r2SCAN+rVV10 predicts that Cs2PaNpS4 (P2/m) has a N(EF) of 0.37 per eV per atom.
r²SCAN gives Na2NiH5 (P4/mmm, tetragonal) a N(EF) of 0.076 per eV per atom.
r²SCAN predicts that CaLa2Si2 (P4/mbm, tetragonal) has a N(EF) of 0.34 per eV per atom.
r²SCAN gives Ni12AlSn3 (P4/mmm, tetragonal) a N(EF) of 0.51 per eV per atom.
r²SCAN gives CaPd2GaSi (P4/nmm) a N(EF) of 0.53 per eV per atom.
r²SCAN predicts that HfTi3Al3 (P63/m) has a N(EF) of 0.48 per eV per atom.
r²SCAN gives Sc2SeS (R-3m, rhombohedral) a N(EF) of 0.48 per eV per atom.
r²SCAN gives Nb4FeGe (P4/mcc, tetragonal) a N(EF) of 0.80 per eV per atom.